| Formula | Space group | System | Functional | Remark | Density of states within about 0.2 eV of the Fermi level [states/eV per atom] |
|---|---|---|---|---|---|
| Li3SbS4 | No. 139 | at 4.5 GPa | EV93 | doubtful: the average over energy may be far from the value at the Fermi level itself, and can even change the other way | 0.453 |